DFT results

We ran HISS on the (0001) surface plane of RuBa3N3 [P6_3/m] (10.9 Å film) and found that its E_vac − E_CBM is 2.22 eV.
We ran BLYP on Hf2TiPt2NiAl3 [Amm2] and found that its atomic volume is 17.1 Å^3/atom.
When a neutral scandium vacancy (V_Sc) (site 3 of 3) in BiSc5Te4 [Immm] (30-atom cell, from the pure elements) is calculated with PET-MAD-S 1.6 (machine-learned potential), the ΔEf is 0.12 eV.
When the (010) surface plane of Sc2Te3 (scandium(III) telluride) [Immm] (11.5 Å film) is calculated with r2SCAN, the ionization potential (IP) is 5.38 eV.
When InGeGaTe3 [Fmm2] is calculated with PBEsol (remark: doubtful: the k-mesh, or the interpolation on it, may be too coarse), the atomic volume is 26.6 Å^3/atom.
When a neutral rhodium vacancy (V_Rh) in AuRhMg2 [P4/mmm] (32-atom cell, from the pure elements) is calculated with PET-OMAD-S (machine-learned potential), the ΔEf is 1.25 eV.
When the (11-20) surface plane of O3-sodium titanium disulfide [R-3m] (6.9 Å film) is calculated with HISS (remark: doubtful: it includes the strain energy of another functional's geometry), the surface energy σ is 0.45 J/m².
When the neutral hydrogen interstitial (H_i) in TiMg6O8 [Fm-3m] (30-atom cell) is calculated with r2SCAN, the largest displacement of a host atom is 0.268 Å.
When O substituting for N in LaRh2B2N [I4/mmm] (1 in 5) is calculated with HISS, the DOS within ~0.4 eV of EF is 0.115 states/eV per atom.
We ran SevenNet-0+D3(BJ) (machine-learned potential) on AgCaF4 [I4_1/a] and found that its formation enthalpy is -2.47 eV per atom.
When a neutral tantalum vacancy (V_Ta) in a sheet of Ta3CSe3 (28-atom cell) is calculated with HSE06 (remark: doubtful), the workfunction is 5.12 eV.
We ran r2SCAN on Hg3Zn5S8 [Pm] and found that its a-axis lattice constant is 6.894 Å, its b-axis length is 3.916 Å and its unit cell dimension c is 12.92 Å.